Calculated properties

Q: What does LAK on r2SCAN geometries give for a Zn atom (neighbours O at 1.91, 1.92 and 2.01 Å; H at 1.77 Å; nearest metal Zn at 3.13 Å; 1.77 Å from the defect) at an O vacancy holding two H (charge +1; as two H on metals; the missing O was bonded to 1 Ga and 2 Zn; nearest metals Zn at 1.8 Å, Ga at 2.2 Å, Zn at 2.5 Å, Zn at 3.3 Å and Ga at 3.7 Å) in low-density non-crystalline InGaZnO$_4$ (mass density 5.53 g/cm³) (remark: a learned potential made the glass; the structure isn't a minimum in HSE06; the isotropic part lacks core polarization; this form is never the stable one in HSE06)?
A: The isotropic part of the ⁶⁷Zn hyperfine interaction is -33.0 MHz, the ⁶⁷Zn hyperfine principal value (smallest in magnitude) is -21.0 MHz, the ⁶⁷Zn hyperfine tensor eigenvalue of second-largest magnitude is -32.4 MHz and the ⁶⁷Zn HFC tensor principal value of greatest magnitude is -45.6 MHz.